First-principles data

According to DFT (r2SCAN), heavily doped ZnSe (F-43m) with 1.56% substitution of Zn by In ([In] = 3.4×10²⁰ cm⁻³) (neutral dopants on a regular lattice, r2SCAN cell of the dopant-free crystal, SOC off) (remark: not checked against measurements) has a Fermi level position above the conduction band edge of the undoped host in the rigid-band approximation (RBA) at the same electron count of 0.876 eV and a DOS(E<sub>F</sub>) of the pristine host under equivalent rigid-band electron doping of 8.8e+20 per eV per cm³.
At the HSE06 on r2SCAN+rVV10 geometries level, P42/nmc tetragonal ZrO<sub>2</sub> containing 6.25% cerium on the metal sites (coherent with the (001) plane of the polar phase at +2% biaxial strain, in its own most stable orientation, one SQS supercell (Zr<sub>30</sub>Ce<sub>2</sub>O<sub>64</sub>)) (remark: not checked against measurements; the tetragonal cell is distorted, and is tetragonal only on average) shows a calculated band gap E<sub>g</sub> (counting any defect levels) of 4.17 eV.
At the hybrid DFT (HSE06) level, a Cr<sub>La</sub> center in hexagonal La<sub>2</sub>O<sub>3</sub> in P-3m1 (net magnetization 5 μB (q = -2), 4 μB (q = -3)) (remark: one charge is never the lowest (negative U); the spin is unsure; it has rearranged away from the named sites; such values missed their lab check) shows a reorganization energy in charge state -2, from the optimized geometry of charge state -3 of 0.90 eV, a S (q = -2, from the q = -3 geometry) of 54, a ħω_eff, charge state q = -2, along the -2/-3 configuration coordinate of 12 meV and a ħω_eff, charge state q = -3, along the -2/-3 configuration coordinate of 13 meV.
At the HSE06 on r2SCAN geometries level, an O atom (bonded to 2 In and 1 Ga; 2.82 Å from the defect) at an O vacancy (charge 0; the missing O was bonded to 1 In and 3 Ga; nearest metals Ga at 1.6 Å, Ga at 1.7 Å, Ga at 2.3 Å, In at 2.7 Å and Ga at 3.2 Å) in amorphous In-Ga oxide (In:Ga = 1:2) (remark: such values missed their lab check; a learned potential made the glass) shows a ¹⁷O quadrupolar coupling constant C_Q of 5.28 MHz.
According to LAK on r2SCAN geometries, α-Ga2O3 (R-3c) with Zr on 1.56% of the Ga sites (6.5×10²⁰ cm⁻³) (periodic array of neutral dopants, at the undoped r2SCAN lattice, no spin-orbit coupling) (remark: the same calculation in HSE06 missed its lab check) has an optical effective mass for the same electron doping modeled by a rigid Fermi-level shift in the undoped host of 0.377 m0 and an unscreened plasma energy of the undoped host in the rigid-band approximation at the same electron concentration of 1.54 eV.
At the PBE0-D3(BJ)/SMD//B3LYP-D4 level, Si-Br bond cleavage in Si(SiH<sub>3</sub>)<sub>3</sub>-Br (cluster model of halogen-etched Si) by aqueous HF<sub>2</sub>⁻ (associative pathway, 6 additional explicit waters, etchant concentration 1 mol/L) (remark: this method missed its lab check; the change with temperature is unreliable) shows a log10 k (Eyring, per bond, k in s⁻¹, 80 °C, 1 M etchant) of 6.8.
At the DFT (r2SCAN) level, an O atom (bonded to 4 In; 3.99 Å from the defect) at interstitial H (charge -1; as H on metal; nearest metals Ga at 1.6 Å, In at 2.1 Å, In at 2.6 Å, In at 3.2 Å and In at 3.5 Å) in non-crystalline In-Ga oxide of metal composition In:Ga = 2:1 (remark: not checked against measurements; a learned potential made the glass; usually not the lowest form at this charge; without the cell's charged background, about 0.2 eV higher per unit of positive charge; with the core hole its sign may differ) shows an initial-state O 1s core-level binding energy shift relative to the O average in the defect-free film of -0.09 eV and a ΔE<sub>B</sub>(O 1s, initial state) with respect to the same site in the defect-free cell of -0.18 eV.
At the rev-vdW-DF2 level, the reaction NiCp(NO)(g) + 5 H2O(g) → Ni(s) + 5 CO(g) + 15/2 H2(g) + NO(g) (remark: this method missed its lab check, putting depositions too far uphill) shows an electronic reaction energy ΔE<sub>r</sub> of 8.78 eV, a free energy change of the reaction at 200 °C, 1 bar of each gas of 2.37 eV, a free energy change of the reaction at 300 °C, 1 bar of each gas of 1.37 eV and a free energy change of the reaction at 400 °C, 1 bar of each gas of 0.36 eV.